{"formula": "HfNi2Si2", "sg": "I4/mmm", "xc": "vdW-DF2", "electronic DOS in a window of about ±0.2 eV centered on the Fermi energy [states/eV per atom]": 0.536}
{"formula": "Zr₄IrGa", "sg": "#97", "xc": "vdW-DF-C09", "electronic DOS in a window of about ±0.2 eV centered on the Fermi energy [states/eV per atom]": 0.914}
{"formula": "ScBiS", "sg": "P4/nmm", "xc": "vdW-DF3-opt2", "electronic DOS in a window of about ±0.2 eV centered on the Fermi energy [states/eV per atom]": 0.132}
{"formula": "L21 Co₂MnGa", "case": "+1.6% [110] uniaxial strain, lateral dimensions fixed", "experiment": "unstrained Co2MnGa (L21, Fm-3m): ordered moment 3 μB (for Mn)", "xc": "LDA+SOC", "electronic DOS in a window of about ±0.2 eV centered on the Fermi energy [states/eV per atom]": 0.606, "maximum site-projected spin moment [Bohr magnetons]": 2.616, "maximum magnitude of the site-projected orbital moment [Bohr magnetons]": 0.019}
{"formula": "Ta₂CuAl", "sg": "#139", "xc": "PBEsol", "electronic DOS in a window of about ±0.2 eV centered on the Fermi energy [states/eV per atom]": 0.451, "mean Fermi velocity ⟨vF⟩ [10⁵ m/s]": 5.312, "Voigt–Reuss–Hill shear modulus [GPa]": 67.23, "E_VRH [GPa]": 179.3, "elastic stiffness c11 [GPa]": 221.6, "elastic stiffness c12 [GPa]": 188.4}
{"formula": "Ca₃Al", "sg": "#221", "xc": "HSE06", "remark": "doubtful", "electronic DOS in a window of about ±0.2 eV centered on the Fermi energy [states/eV per atom]": 0.915}
{"formula": "MoCoRh₅Ga", "sg": "#47", "xc": "r2SCAN", "electronic DOS in a window of about ±0.2 eV centered on the Fermi energy [states/eV per atom]": 0.643}
{"formula": "HfMoSe₄", "sg": "#12", "xc": "HSE06", "electronic DOS in a window of about ±0.2 eV centered on the Fermi energy [states/eV per atom]": 0.155, "spin polarisation in the vicinity of the Fermi level [%]": 85.50, "maximum site-projected spin moment [Bohr magnetons]": 1.883}